Computed values

* Be3ZnO4 (space group Amm2), (010) surface, 6.8 Å film: PBE+D3 (remark: doubtful: it includes the strain energy of another functional's geometry) surface energy 3.71 J/m2
* WGe (space group P213), (001) facet, 10.0 Å thin film: GGA-PBEsol (remark: doubtful: it includes the strain energy of another functional's geometry) surface energy 2.01 J/m2
* D023 ZrAl3 (space group I4/mmm), (100) surface, 4.0 Å film: LDA (remark: doubtful: it includes the strain energy of another functional's geometry) surface energy 1.92 J/m2
* MgPbO2 (space group P4/nmm), (100) facet, 4.8 Å thin film: GGA-PBE surface energy 1.04 J/m2